In2Al2BN2As3 [Pm]
functional: TM
remark: doubtful: it includes the strain energy of another functional's geometry
energy of mixing from In4BN2As3 and Al4BN2As3 in the R3m structure: -3.375 meV/atom